DFT results

* r-boron nitride, 2D sheet, 2 layers: DFT-LDA cleavage energy E_cl 0.16 J m⁻²
* (11-20)-oriented ZnHg4Se5 surface [R3m, no. 160], 4.4 Å film: DFT (PBE) surface energy γ 0.09 J m⁻²
* PtRu [R-3m, no. 166], point defect Ag_Ru, under +1% of biaxial strain in the (0001) plane ({111} on the underlying cubic axes), 1 in 16: r2SCAN meta-GGA electronic DOS in a window of about ±0.4 eV centered on the Fermi energy 1.195 states/eV per atom
* (11-20)-oriented TaZrC2 surface [R-3m, no. 166], 9.6 Å film: DFT (PBEsol) electronic DOS in a window of about ±0.2 eV centered on the Fermi energy 0.382 states/eV per atom
* (11-20)-oriented Bi2SrO6 surface [P-31m, no. 162], 11.1 Å film: HSE06 hybrid DFT electron affinity (EA) 5.78 eV
* 9R elemental lithium, point defect Y_Li (site 1 of 2), 1 in 48: SevenNet-l3i5 (machine-learned potential) ΔE_sub 0.88 eV
* MgCdPCl [I212121]: DFT (PBE) calculated largest E_g near the Fermi energy 1.786 eV, calculated E_LUMO − E_HOMO 1.786 eV
* L12 Cu3Au [Pm-3m, no. 221], point defect Cd_Au, 1 in 8: PET-OMat-S (machine-learned potential) ΔE_sub 0.53 eV
* (001)-oriented C49 zirconium disilicide surface, 5.5 Å film: DFT-LDA (remark: doubtful: it includes the strain energy of another functional's geometry) surface energy γ 1.93 J m⁻²
* Ba2PdO3 [Immm], neutral O interstitial, 30-atom cell: DFT (PBE) largest atomic shift in the host crystal 0.243 Å
* (010)-oriented NiPtRu2 surface [Cm, no. 8], 4.0 Å film: DFT (PBE) (remark: doubtful: it includes the strain energy of another functional's geometry) surface energy γ 2.61 J m⁻²
* CuPt-ordered GaAlAs2 [R3m], In substituting for Ga, 1 in 7: DFT (PBEsol) (remark: doubtful: it includes the strain energy of another functional's geometry) ΔE_sub 0.30 eV
* (001)-oriented CdSb4 surface [P21/c, no. 14], 4.5 Å film: RPBE (remark: doubtful: it includes the strain energy of another functional's geometry) surface energy γ 0.22 J m⁻²
* In2AlAsSb2 [P3m1], Zn substituting for Al, 1 in 4: r2SCAN meta-GGA electronic DOS in a window of about ±0.4 eV centered on the Fermi energy 0.138 states/eV per atom
* (11-20)-oriented B2NP surface [R3m, no. 160], 13.0 Å film: DFT (PBEsol) surface energy γ 0.54 J m⁻²
* PtTi7Si8 [Pm, no. 6], point defect Al_Si (site 1 of 8), 1 in 16: DFT (PBE) lattice parameter a 6.473 Å, cell length b 3.720 Å, cell parameter along the c axis 9.966 Å, ⟨d_NN⟩ (dopant site, 9-fold coordination) 2.654 Å, per-atom volume change ΔV/V_0 0.626 %
* Hf2ZrTiO8 [C222], N substituting for O (next to 1 Hf, 1 Ti and 1 Zr), 1 in 32: RPBE (remark: doubtful: it includes the strain energy of another functional's geometry) ΔE_sub 4.81 eV
* PdNi3Si4 [Pm], neutral Si-on-Ni antisite (site 3 of 3), 32-atom cell: DFT (PBEsol) mean outward displacement of first-shell atoms from the defect site 0.057 Å, largest atomic shift in the host crystal 0.165 Å
* copper monoxide (CuO) [P42/mmc, no. 131], (101) face, 7.6 Å film: DFT (PBEsol) surface energy γ 0.76 J m⁻²
* MgZnGe2O6 [R3]: DFT (PBE) formation enthalpy -1.82 eV/atom
* (10-10)-oriented NbSiC2 surface [P63mc, no. 186], 5.5 Å film: DFT (PBEsol) calculated VBM–CBM gap 0.16 eV
* Si3GeO8 [C2]: DFT (PBE) ε(0) 4.4
* monoclinic sodium nickel dioxide: HSE06 hybrid DFT calculated VBM–CBM gap 1.87 eV
* (11-20)-oriented Al3PAs2 surface [P3m1, no. 156], 4.0 Å film: PBE+D3 IP 5.62 eV